First-principles data

We ran r²SCAN on an unsupported (110) film with a thickness of 2.95 nm, made of AlRu (Pm-3m) (14 monolayers, 300 K, transport along [001], projected onto atomic spheres) (remark: magnetic here, unlike the bulk, perhaps spuriously; functionals differ widely on its moments) and found that its proportion of the total ballistic conductance G_bal on the Al and Ru atoms of plane 1 from the top is 7.6 %, its proportion of the total ballistic conductance G_bal on the Al and Ru atoms of plane 2 from the top is 6.9 %, its proportion of the total ballistic conductance G_bal on the Al and Ru atoms of plane 3 from the top is 6.7 %, its proportion of the total ballistic conductance G_bal on the Al and Ru atoms of plane 4 from the top is 7.1 %, its proportion of the total ballistic conductance G_bal on the Al and Ru atoms of plane 5 from the top is 7.1 % and its proportion of the total ballistic conductance G_bal on the Al and Ru atoms of plane 6 from the top is 7.4 %.
We ran r2SCAN+rVV10 on rescaled r2SCAN geometries on the bound vacancy–nitrogen pair in Al (Fm-3m) (N coordinated by 4 Al, vacancy formation energy included, N referenced to gas-phase N2) (remark: not checked against measurements; a site further from the vacancy may bind it more) and found that its solution energy E_sol excluding zero-point energy is -0.08 eV and its ZPE-corrected solution energy (ZPE from r2SCAN) is -0.05 eV.
When the gas-phase dissociative electron attachment e⁻ + In(hmds) → In + hmds⁻ (hmds: bis(trimethylsilyl)amido) is calculated with PBE0-D3(BJ)//ωB97X-D3(BJ) (remark: not checked against measurements), the minimum energy thermochemically required for the reaction at 0 K is 0.96 eV.
When an O atom (bonded to 1 Ga at 1.91 Å and 2 Hf at 2.08 to 2.19 Å; 1.0 Å into the amorphous HfO2 from the interface at the Ga face (0001) of GaN) in a stack of HfO2 on GaN(0001) is calculated with PBEsol ΔSCF on HSE06 geometries (remark: atoms' shifts narrowly missed their lab check; one small model of the interface), the O 1s binding energy shift relative to the average inside the amorphous HfO2 is 0.22 eV, the initial-state contribution to the O 1s core-level shift relative to the mean line inside the amorphous HfO2 is 0.26 eV and the core-hole screening contribution to the O 1s shift with respect to the average line in the interior of the amorphous HfO2 is -0.04 eV.